Simulation summary

According to rev-vdW-DF2, the Al-terminated RuAl(100) surface with one Al atom at 5.8 Å depth replaced by Zr has a height of the zirconium atom over the uppermost atoms of the pristine surface of -5.75 Å, an off-center displacement of Zr of 0.04 Å, a minimum Zr–Ru interatomic distance of 2.67 Å, a minimum Zr–Al interatomic distance of 3.01 Å, an atoms-in-molecules (AIM) charge of zirconium of 1.44 e and a maximum host-atom displacement of 0.12 Å.